DFT results

PBE gives Hf3V2N5 (space group Immm, orthorhombic) (on the lattice of Hf3Zr2N5) (remark: doubtful) a near-E_F spin polarization of 33.89 % and a largest on-site spin moment of 1.624 Bohr magnetons. TPSS predicts that Fe3Au3O8 (space group R32, rhombohedral) has a density of electronic states g(E) within roughly 0.4 eV on either side of the Fermi level of 0.513 states/eV per atom, a near-E_F spin polarization of -53.82 % and a largest on-site spin moment of 2.467 Bohr magnetons.